{"compound": "O vacancy in the vicinity of the a-InGaZnO4/a-SiO2 interface", "system": "1.6 Å into the amorphous SiO2 from interface 1", "method": "HISS", "remark": "one site in one model; one charge is only metastable; the same calculation in HSE06 missed its lab check", "(+2/0) charge transition level above the a-InGaZnO4 VBM [eV]": 3.79}
{"compound": "HF2⁻ attack on a Si(CH3)2(NH2)-NHSiH3 cluster representing SiCN with Si–N bond rupture in aqueous medium", "system": "3 further explicit waters, etchant at 1 mol/L, associative path", "method": "ωB97M-V/SMD//B3LYP-D4", "remark": "this method missed its lab check; probably overstates the barrier, as another protonated group would leave first; ωB97M-V's Si-N barriers are far below those from measured etch rates", "contribution of the gas-phase electronic energy to Δ‡G at T = 25 °C [kJ mol⁻¹]": 94.8, "continuum solvation term of the activation Gibbs energy ΔG‡ at 25 °C [kJ mol⁻¹]": -17.6, "zero-point energy contribution to the Gibbs free energy of activation at 25 °C [kJ mol⁻¹]": -3.1, "thermal enthalpy contribution to ΔG‡ at 25 °C [kJ mol⁻¹]": -3.7, "entropic component of the activation free energy (−TΔS, 25 °C) [kJ mol⁻¹]": 8.6}
{"compound": "α-cristobalite SiO2(101) with 4.9 single silanols per nm²", "system": "band of the Si-O stretch of OH bonded to Si (mixed with the motion of the slab's own bonds; bend of OH bonded to Si; the highest in wavenumber of 3 such; one mode per cell) at the reacting site after the step O-H* + Si(nPr)(OMe)3 → O-Si(nPr)(OMe)2* + MeOH, 1.6 nm² cell", "method": "PBEsol", "remark": "the product may have lower forms", "mean length of the bonds involved in the stretch [Å]": 1.613}
{"compound": "gas-phase reaction Al(CH3CH(CH2)CH3)2(Me-amd) → Al(CH3NC(CH2)NCH3)(CH3CH(CH2)CH3) + CH3CH(CH3)CH3", "system": "Me-amd: N,N'-dimethylacetamidinate", "method": "ωB97M-V//PBE0-D3(BJ)", "remark": "this method missed its lab check on main-group barriers", "ΔH‡ at 298 K for one step [kJ mol⁻¹]": 247.6}
{"compound": "gaseous Ni(PMe3)", "system": "name: (trimethylphosphine)nickel", "method": "r2SCAN-D4//ωB97X-D3(BJ)", "remark": "a ground state's spin is unsure", "relative electronic energy of the triplet (singlet = 0) [eV]": 0.41}
{"compound": "δ-AuSn", "space_group": "P6_3/mmc", "system": "r2SCAN structure", "method": "r2SCAN + Boltzmann transport with a constant mean free path", "remark": "this method missed its lab check", "ordinary Hall effect (OHE) coefficient in a weak a-axis magnetic field at 295 K (negative for electrons) [×10⁻¹⁰ m³/C]": -1.26, "295 K low-field ordinary Hall coefficient (B along c, electrons negative, holes positive) [×10⁻¹⁰ m³/C]": -2.13, "directional mean of the ordinary Hall coefficient for ωcτ ≪ 1 at 295 K (RH < 0 for electrons) [×10⁻¹⁰ m³/C]": -1.55}
{"compound": "wurtzite-type AlN with gallium substituted on 8.33% of the cation sites", "system": "stress-free, one quasi-random Al44Ga4N48 cell, single domain", "method": "r²SCAN", "remark": "the same calculation in r2SCAN+rVV10 missed its lab check", "33 component of the piezoelectric strain tensor d [pm/V]": 4.5, "31 component of the piezoelectric strain tensor d [pm/V]": -1.9, "15 component of the piezoelectric strain tensor d [pm/V]": -2.5, "d33,f of a substrate-clamped film along the c axis [pm/V]": 3.53}
{"compound": "a-In–Ga–Zn–O with cation ratio In:Ga:Zn = 1:2:1", "system": "O atom (bonded to 1 In and 2 Ga at 1.83 to 2.18 Å), defect-free, quenched sample 3", "method": "HSE06 on r2SCAN geometries", "remark": "such values missed their lab check; a learned potential made the glass", "electric quadrupole coupling constant C_Q of the O-17 nucleus [MHz]": 5.51}
{"compound": "CH2C(O)CHC(CH2)O adsorbed on Rh(111) precovered with 3.0 I per nm²", "system": "1.01 nm² cell", "method": "rev-vdW-DF2", "remark": "this method missed its lab check on clean surfaces", "formation energy taking CH4(g), H2O(g) and H2(g) as reference states [eV]": 4.76, "adsorption energy difference from the bare surface (positive if weaker) [eV]": 0.28}
{"compound": "a free-standing (001) film of 12 cation layers cut from polar orthorhombic (Pca21) Hf0.5Zr0.5O2", "system": "polar axis c, Hf and Zr in alternate planes, with 2 H2O taken up on each face and 1 × (H⁺ taken off on the positive face and H⁺ added on the negative face) per 26 Å² cell", "method": "LDA on r2SCAN+rVV10 geometries", "remark": "not checked against measurements; sensitive to the arrangement of H", "vacuum level (VL) offset of the +P face with respect to the −P face [eV]": 0.85}
{"compound": "beta-Si3N4", "space_group": "P63/m", "system": "interstitial O next to interstitial O, in its lowest form at each charge", "method": "DD-r2SCAN", "remark": "not checked against measurements", "relaxation volume in charge state -1 with the Fermi level at the valence band maximum [Å³]": 11.6, "trace of the relaxation volume tensor for q = -1, EF at the CBM [Å³]": 9.3}
{"compound": "an isolated pair of neutral C and K atoms", "system": "lowest electronic state found, relative to the separate atoms", "method": "scalar-relativistic PBE0", "remark": "not checked against measurements", "interatomic potential energy U(r) at r = 1.4 Å [eV]": 4.731, "interatomic potential energy U(r) at r = 1.5 Å [eV]": 3.198, "interatomic potential energy U(r) at r = 1.6 Å [eV]": 2.090, "interatomic potential energy U(r) at r = 1.8 Å [eV]": 0.295, "interatomic potential energy U(r) at r = 2 Å [eV]": -1.194, "interatomic potential energy U(r) at r = 2.2 Å [eV]": -1.933}